Mg$_{4}$SSe$_{2}$Te [P$\bar{4}$m2] by r2SCAN0 => computed band gap 3.78 eV
Ta$_{2}$VC$_{3}$ [P4/nmm] by DFT-PBEsol => bulk modulus 328 GPa
Co$_{2}$PdPt$_{5}$ [I4/mmm], uniaxial strain ∥ [001]: +2.4% by EAM (force field) => volume 14.0 Å³/atom
Ta$_{2}$Ti$_{2}$GeSi [P4mm] by DFT-r2SCAN => lowest optical phonon at the zone centre (negative if imaginary) 76.64 cm⁻¹
TlInSeCl$_{6}$ [I$\bar{4}$], uniaxial strain ∥ [001]: -0.8% by DFT-PBEsol (remark: without LO-TO splitting) => top optical phonon 291 cm-1
Ni$_{6}$SiAs [P4/mmm] by HISS => lowest optical phonon at the zone centre (negative if imaginary) 119.2 cm⁻¹
Sr$_{2}$MnMgO$_{2}$Se$_{2}$ [Cm] by PBEsol+DMFT => largest lasting moment of a d shell in the paramagnet 4.777 μB, largest instantaneous moment of a d shell 4.801 μB
KCoS$_{2}$ [R3m] by DFT-PBEsol => hole mass (harmonic mean over directions) 2.094 m_e, shear modulus (Hill average) 42.79 GPa, Young's modulus (Hill average) 107.8 GPa, elastic constant C11 152.1 GPa, elastic constant C12 54.20 GPa
orthorhombic LaTaO$_{4}$, +2% strain along the [010] axis, no transverse cell relaxation by rev-vdW-DF2 => energy relative to the unstrained cell 2.819 meV/atom, uniaxial stress, positive in tension 3.028 GPa
Tl$_{3}$TaSe$_{4}$ [I$\bar{4}$3m], using the Tl$_{3}$TaS$_{4}$ cell parameters by DFT-r2SCAN => lowest optical phonon at the zone centre (negative if imaginary) 27.97 cm⁻¹
BiSAt [P2$_{1}$/m] by PET-MAD-S 1.6+D3(BJ) (machine-learned potential) (remark: doubtful: it relaxed to a cell whose proportions differ from the given one's by over 8%) => volume 35.4 Å³/atom
LaZnSi [P-6m2], +1% biaxial strain in the (0001) plane by PET-OMAD-S (machine-learned potential) => lowest optical phonon at the zone centre (negative if imaginary) 78.51 cm⁻¹